Calculated properties

formula	space group	system	functional	remark	ionization potential [eV]	experiment
Al₃PAs₂(100) surface	I4̄m2, No. 119	7.9 Å thick film	HSE06@PBE	-	5.89	-
FeOCl-type HfNCl	-	2D form, 1-layer slab	DFT-LDA	-	6.41	-
beta-Si₃N₄(0001) surface	-	4.4 Å thick film	DFT (PBEsol)	-	5.88	-
InGa₂P₂As(010) surface	Cm, No. 8	4.0 Å thick film	r2SCAN meta-GGA	-	5.63	-
PtS(101) surface	P4₂/mmc, No. 131	18.3 Å thick film	DFT (PBEsol)	-	5.46	-
In2AlP3	Cc	(010) surface, 18.2 Å film	DFT-LDA	-	5.47	-
CuPt-ordered In₀.₅Ga₀.₅As(112̄0) surface	R3m, No. 160	8.3 Å thick film	DFT (PBEsol)	-	4.98	-
ordered CdS₀.₄Se₀.₄Te₀.₂(100) surface	Imm2, No. 44	6.4 Å thick film	r2SCAN meta-GGA	-	5.88	-
TiS₃	-	neutral S monovacancy (V_S) (3-fold site) in a sheet, supercell of 32 atoms	DFT (PBEsol)	doubtful	5.51	-
ordered HgS₀.₅Se₀.₅(112̄0) surface	P3m1, No. 156	8.5 Å thick film	DFT (PBEsol)	-	5.57	-
ordered Ga₀.₅Al₀.₅N(100) surface	Pmn2₁, No. 31	4.7 Å thick film	PBE+D3(BJ)	-	5.51	-
InSe	R3m, No. 160	2D form, 3 ML	DFT-LDA	-	5.69	-
ordered AlSe₀.₅S₀.₅	R3m, No. 160	2D form, 1-layer slab	r2SCAN+D3(BJ)	-	6.31	-
GeSnSSe	R3m	(11-20) surface, 8.0 Å film	DFT (PBE)	-	4.67	-
rock-salt PbSe(110) surface	Fm3̄m, No. 225	11.0 Å thick film	HSE06 hybrid DFT	-	4.73	-
PbSnS₃	-	2D form	DFT (PBE)	doubtful	6.47	-
wurtzite InSb(101̄0) surface	-	16.2 Å thick film	WC	-	4.54	InSb (F-43m): ionisation energy 4.8 eV (photoemission threshold)
MgCl2	-	sheet	rSCAN	-	7.99	-
Cs₂SiF₆(110) surface	Fm3̄m, No. 225	9.4 Å thick film	HSE06@PBE	-	9.57	-
Al₆P₂As₃Sb(010) surface	Cm, No. 8	18.2 Å thick film	SCAN	-	5.33	-
monoclinic Ag₂CO₃(001) surface	-	5.0 Å thick film	DFT (PBE)	-	5.81	-
Cd3Hg2SeTe4	I-4m2	(100) surface, 4.6 Å film	r2SCAN meta-GGA	-	5.47	-
GaAlO₃(0001) surface	R3̄, No. 148	8.8 Å thick film	DFT (PBE)	-	6.59	-
KCaCO₃F	-	(112̄0) surface slab, with a thickness of about 8 Å	DFT (PBEsol)	-	5.76	-
wurtzite ZnTe	P63mc	(10-10) surface, 3.8 Å film	PBE0@PBE	-	6.36	ZnTe (cubic): ionisation energy 5.76 eV (298 K, photoelectric threshold)
Ga₂AsI	Cm, No. 8	2D form, 1-layer slab	r2SCAN+D3(BJ)	doubtful	4.58	-
ordered Mg₀.₅Zn₀.₅F₂(100) surface	P4̄2₁m, No. 113	4.7 Å thick film	DFT-LDA	-	9.31	-
ScGaS3	-	neutral Sc-on-Ga antisite in a sheet, 35-atom cell	DFT (PBE)	doubtful	7.06	-
Sn₅GeS₃Se₃	-	2D form	DFT (PBEsol)	doubtful	4.41	-
stishovite (SiO₂)	P4₂/mnm, No. 136	(100)-oriented surface, 10.5 Å thick film	DFT (PBEsol)	-	8.60	SiO2 (amorphous): ionisation energy 9.4 eV
SnSi₂Ge₃(010) surface	Imm2, No. 44	hydrogen-terminated film, 18.2 Å thick	DFT (PBEsol)	-	4.11	-
AuHO2	Pmn21	sheet, 3 layers	rVV10	doubtful	6.65	-